Calculated properties

C10H13O11Pr in P-1 was studied in r2SCAN+rVV10, where its elastic modulus c45 equals 6.2 GPa, its elastic modulus c46 equals -0.3 GPa and its elastic modulus c56 equals 0.1 GPa.
BaMnMo2O8 in R-3 was studied in hybrid DFT (HSE06), where its calculated minimum vertical gap between the valence and conduction bands equals 3.90 eV.
Within DFT (r2SCAN), YMnGa4 in Pmma is found to have an electron occupation of the 4p subshell per gallium atom of 2.1 and a DOS-weighted average of E − E_F over occupied Ga 4p states of -3.54 eV.
Within r2SCAN+rVV10, AlAsSe4 in C2/c is found to have an elastic modulus c46 of -0.7 GPa.
BeKPuSe3 in P21/m was studied in r2SCAN+rVV10, where its J_s equals 0.35 T.
Within DFT (r2SCAN), Ag2AuZn5 in I4/mmm is found to have a plasma energy of 8.73 eV, a root-mean-square Fermi velocity of 14.3 ×10⁵ m/s, an interconnect figure of merit ρλ of 9.49 ×10⁻¹⁶ Ω m², a minimum plasma frequency of 8.53 eV, a plasma frequency along the direction where it is highest of 8.83 eV and a ρλ product along the best axis of 9.25 ×10⁻¹⁶ Ω m².
Within DFT (r2SCAN), CaLa2Si4Zn4 in Immm is found to have a lightness (L*) of 77, a CIELAB a* (+ red, − green) of -2, a b* value of 1 and a chroma C* of 2.
Sc6Pt13In4 in Im-3m was studied in DFT (r2SCAN), where its plasma energy equals 2.69 eV, its root-mean-square Fermi velocity equals 3.05 ×10⁵ m/s and its interconnect figure of merit ρλ equals 23.7 ×10⁻¹⁶ Ω m².
Fr2I5Mn in I4mm was studied in r2SCAN+U+rVV10, where its local magnetic moment on Mn equals 4.27 μ_B.
GaMg3Rh4 in R-3m was studied in DFT (r2SCAN), where its absorption cross section per particle volume (C_abs/V) for a small sphere immersed in water, 400 to 700 nm equals 22 μm²/μm³ and its absorption cross section per particle volume (C_abs/V) for a small sphere immersed in water, 700 to 1350 nm equals 7.1 μm²/μm³.
Within DFT (r2SCAN), GeHf in Fm-3m is found to have a density of electronic states at ε_F of 0.21 per eV per atom.
α-HgNa was studied in DFT (r2SCAN), where its lightness (L*) equals 84, its CIELAB a* (+ red, − green) equals 8, its b* value equals 40 and its chroma C* equals 41.